| crystal | symmetry | method | remark | result | measured |
|---|---|---|---|---|---|
| monoclinic CaLa3Mg | C2/m | r2SCAN | - | volume 35.9 Å³ per atom | - |
| tetragonal NiCu3Al4 | P4/mmm | r2SCAN | metallic, and in good metals electrons carry most of the heat | bulk over shear modulus 2.79; longitudinal sound speed 6.08 km/s; transverse sound speed 3.00 km/s; mean sound speed 3.36 km/s; Debye temperature 431 K; minimum lattice thermal conductivity 1.2 W/(m K) | - |
| tetragonal Cs3MnCl5 | I4/mcm | r2SCAN+U+rVV10 | - | energy of formation -2.10 eV per atom | - |
| Sr2PuS4 | Pbam | r2SCAN+rVV10 | - | volume 26.3 Å³ per atom | - |
| monoclinic Ba2LaTaO6 | C2/m | GW (G0W0 from r2SCAN) | - | calculated least direct gap 5.67 eV; quasiparticle weight at valence top 0.76; quasiparticle weight at conduction bottom 0.82; calculated band gap with spin-orbit coupling 5.54 eV; calculated least direct gap with spin-orbit coupling 5.67 eV | - |
| tetragonal HfPt5Zn4 | P4/mmm | r2SCAN | - | states at the Fermi level per eV per atom of its element (Hf 5d) 0.71; states at the Fermi level per eV per atom of its element (Pt 5d) 0.31; states at the Fermi level per eV per atom of its element (Zn 3d) 0.008 | - |
| PtRh3Se8 | C2/m | r2SCAN+rVV10 | - | colour CIELAB (L*) 75; colour CIELAB (a*) -1; colour CIELAB (b*) -4; colour CIELAB (C*) 4 | - |
| rhombohedral Rb3In3RhO8 | R-3m | r2SCAN | - | magnetisation 0.049 T | - |
| orthorhombic La5Ir2Pt | Cmcm | r2SCAN | - | states at the Fermi level per eV per atom of its element (La 5d) 0.68; states at the Fermi level per eV per atom of its element (La 4f) 0.059; states at the Fermi level per eV per atom of its element (Ir 5d) 0.094; states at the Fermi level per eV per atom of its element (Pt 5d) 0.060 | - |
| orthorhombic zinc(II) oxide (ZnO) | Pbca | r2SCAN | - | gap slope with pressure 12.4 meV/GPa; calculated gap slope with log volume -1.62 eV; calculated least direct gap slope with log volume -1.62 eV; hydrostatic bulk modulus 131 GPa | ZnO (P63mc): pressure slope of the gap 23.5 meV/GPa; ZnO (wurtzite, P63mc): bulk modulus 142.6 GPa |
| TiNi15Sn4 | P4/mmm | r2SCAN | - | nearest neighbours (Ni–Ni) 2.51 Å; nearest neighbours (Ti–Ni) 2.51 Å; nearest neighbours (Ni–Sn) 2.60 Å | - |
| orthorhombic Ni6ZnB2 | Immm | r2SCAN | - | nearest neighbours (B–B) 1.81 Å; nearest neighbours (Ni–B) 1.99 Å; nearest neighbours (Ni–Zn) 2.33 Å | - |